crystal; case; method; remark; log₁₀(k_r / s⁻¹) at 125 °C; log₁₀(k_r / s⁻¹) at 400 °C
Ga DB backed by three N atoms near the interface of SiO2 with the polar faces of Al0.25Ga0.75N; 0.6 Å into the Al0.25Ga0.75N from interface 1, the metal face, (0001), of Al0.25Ga0.75N against SiO2, total charge 0, reaction: among the atoms of Ga-Cl + H2O, a step that breaks Al-Cl and forms Al-O; RPBE + transition-state theory with a kT/h prefactor; "one path at one site in one model; a more direct path may be much lower; may include a change elsewhere in the stack; not checked against measurements"; -8.6; 0.4